Calculated properties

According to PBEsol+SOC, PuOBr(100) surface [P4/nmm] (thickness t = 8.1 Å) (remark: doubtful) has a N(E) within ~0.2 eV of EF of 1.805 states/eV per atom. At the DFT-HSE06 level, Na substituting for Ti (next to 10 Pd and 4 Ti) in Ti3Pd5 [P4/mmm] (1 in 12) shows a ΔE_sub of 2.9 eV. At the AM05 level, chalcopyrite SnZnN2(110) surface (thickness t = 10.0 Å) shows an ionization potential of 5.2 eV. At the DFT-PBEsol level, Bi_Si in alpha-quartz SiO2 (1 out of 9) shows a ΔE_sub of 7.3 eV.